Calculated properties

HSE run on HfS₂ (P6₃mc, #186) finished: calculated E_g = 1.94 eV [expt.: HfS2 (phase not stated): band gap 2.0 eV (bulk)]